O vacancy with added H near the amorphous SiO2/amorphous InGaZnO4 interface (model 2), 3.4 Å deep in a-InGaZnO4, measured from interface 2; DFT-HSE06 (remark: one site in one model; a metastable level; the glass itself may hold the carrier; the passivant doesn't stay bonded at the defect; includes a wider rearrangement of the stack; this method missed its lab check); transition level above valence band of amorphous InGaZnO4 (+2/+1) 1.76 eV
an O vacancy near the interface of amorphous Al2O3 on amorphous InGaZnO4, 5.1 Å into the amorphous InGaZnO4 from interface 1, at a site bonded to 2 Ga + 2 Zn; DFT-HSE06 (remark: one site in one model; one charge is only metastable; includes a wider rearrangement of the stack; not converged with the cell's size; a lower structure may be missing; this method missed its lab check); transition level above valence band of amorphous InGaZnO4 (+2/+1) 4.02 eV; transition level below conduction band of amorphous InGaZnO4 (+2/+1) -1.40 eV; transition level above valence band of amorphous Al2O3 (+2/+1) 3.58 eV; transition level below conduction band of amorphous Al2O3 (+2/+1) 1.85 eV